Simulation summary

According to PBEsol, Cu₂Si (Immm, No. 71) has an incompressibility of 154 GPa.
According to HISS, Ta₂GaB (Cm, No. 8) has a cell volume per atom of 14.7 Å³/atom.
At the WC level, NaLaAuP (F4̄3m, No. 216) shows a heat of formation of -0.75 eV/atom.
According to PET-OMat-S (machine-learned potential), ordered Ga₀.₆Al₀.₄Sb (R3m, No. 160) has a cell volume per atom of 30.1 Å³/atom.
According to vdW-DF3-opt1, aluminium diboride (P6/mmm, No. 191) has a cell volume per atom of 8.5 Å³/atom.
At the HSE06 level, CoNiB₂ (Amm2, No. 38) (at 12 GPa) shows a theoretical VBM–CBM gap of 0.00 eV.
At the AM05 level, ordered HgSn₀.₅Ge₀.₅As₂ (I4̄2m, No. 121) shows a cell volume per atom of 27.0 Å³/atom.
At the PBEsol+SOC level, InCrO₂ (R3̄m, No. 166) shows a DOS near E_F (about ±0.2 eV) of 0.243 states/eV per atom, a maximum local spin moment of 2.792 μB and a maximum absolute site-resolved orbital moment m_orb of 0.032 μB.
At the rVV10 level, ordered RhClI₀.₅Br₁.₅ (P1, No. 1) shows a directionally averaged hole effective mass (harmonic mean) of 3.018 m₀, a Voigt–Reuss–Hill shear modulus of 11.35 GPa, a polycrystalline Young's modulus (Hill) of 29.54 GPa, a Γ-point frequency of the computational cell's topmost phonon branch of 276.6 1/cm, an enthalpy of mixing ΔH_mix from the C2/m end members RhClI₂ and RhClBr₂ of 1.783 meV per atom and a ν_H of 0.301.
According to r2SCAN, MgNb₂O₅ (Cmcm, No. 63) (remark: without LO-TO splitting) has a maximum zone-center phonon frequency (no LO-TO splitting) of 752 1/cm.
At the PET-OMat-S (machine-learned potential) level, Ni₃InSnSe₂ (R3̄m, No. 166) shows a cell volume per atom of 17.5 Å³/atom.
At the SevenNet-0 (machine-learned potential) level, IrRe₃ (Pm3̄m, No. 221) shows a heat of formation of -0.12 eV/atom.
At the LDA level, MgAcSiBr (R3̄m, No. 166) shows a theoretical minimum vertical band gap of 0.891 eV.
At the HSE06 level, LaRu₂SiAs (I4mm, No. 107) (at 4 GPa) shows a theoretical VBM–CBM gap of 0.00 eV.
According to PBEsol, MnInSn (I4mm, No. 107) has a heat of formation of 0.23 eV/atom.
According to r2SCAN, ScTiFe₄ (F4̄3m, No. 216) (remark: doubtful) has a net magnetic moment μ of 1.14 μB per atom.
At the PBEsol level, Ta₂MoCr (Fm3̄m, No. 225) shows a cell volume per atom of 15.4 Å³/atom.
At the PBEsol level, MgCd₃Hg₂Se₂Te₄ (P1, No. 1) (remark: doubtful: it relaxed to a cell whose proportions differ from the given one's by over 8%) shows an effective mass of electrons of 0.04 m₀.
According to PBEsol, lutetium dititanate (C2/m, No. 12) (-1.5% uniaxial strain along [001]) has a cell volume per atom of 14.0 Å³/atom.
According to PBEsol on HSE06 bands+SOC, ordered Ga₀.₂₅Al₀.₇₅N (P4̄m2, No. 115) (-2.4% biaxial strain in the (001) plane) has an orientation-averaged electron mobility at 300 K of 555.5 cm²/(V s), a mean mobility of electrons parallel to the strained plane at T = 300 K of 513.4 cm²/(V s), a μ_e,⊥(300 K) along the strain-plane normal of 639.6 cm²/(V s), a p-type carrier mobility at 300 K (orientational average) of 37.01 cm²/(V s), a ⟨μ_h⟩ in the strained plane (300 K) of 45.39 cm²/(V s) and a hole drift mobility perpendicular to the plane of strain (T = 300 K) of 20.26 cm²/(V s). In the lab, Ga0.25Al0.75N (alloy, P63mc) shows an electron mobility of 23.3 cm²/(V s) (film, 8.1e+18 carriers per cm³, n-type, Si-doped).
At the GFN1-xTB (tight binding) level, ordered Sn₀.₅Ge₀.₅ (P3m1, No. 156) shows a softest optical mode frequency at q = 0 (negative if unstable) of 22.08 1/cm.
At the PET-OMAD-S (machine-learned potential) level, BeZn3S4 (P-4m2) shows an elastic stiffness coefficient c44 of 52.77 GPa, a ν_H of 0.289, a polycrystalline P-wave velocity of 5.850 km/s, an isotropic aggregate V_S of 3.185 km/s and an elastic-constant Debye temperature T_D of 404.6 K.
According to r2SCAN+rVV10, Ti₃S₂Te₄ (P3m1, No. 156) (at 2 GPa) has a theoretical VBM–CBM gap of 0.00 eV.
According to BLYP, Pb₃Ge₂Se₂Te₃ (R3m, No. 160) has a theoretical VBM–CBM gap of 0.89 eV.
According to HSE06, SrCoO₆Br (P312, No. 149) (-1% uniaxial strain along [0001]) has a theoretical VBM–CBM gap of 2.87 eV.
According to optB88-vdW, InAuNiSn (P3m1, No. 156) (-0.75% biaxial strain in the (11-20) plane) has a cell volume per atom of 20.1 Å³/atom.
According to TASK, ordered Ga₀.₇₅Al₀.₂₅As₀.₅Sb₀.₅ (Cmm2, No. 35) has an effective mass of electrons of 0.15 m₀.
At the BEEF-vdW level, Ag2Na3H5 (C2/m) shows a cell volume per atom of 17.6 Å³/atom.
According to HSE06, InB3As4 (R3m) (at 10 GPa) has a cell volume per atom of 15.2 Å³/atom.
At the PBEsol level, K2GaCl5 (I4mm) (remark: doubtful) shows a directionally averaged hole effective mass (harmonic mean) of 2.372 m₀.
According to SG4, KRbNa2ZrTe4 (P2) has an effective mass of electrons of 1.11 m₀.
According to HSE06, Mg₂ZnCd₃Se₆ (P1, No. 1) (remark: doubtful: it includes the strain energy of another functional's geometry) has an enthalpy of mixing ΔH_mix from the Cmc21 end members MgZn₂Se₃ and MgCd₂Se₃ of 3.362 meV per atom.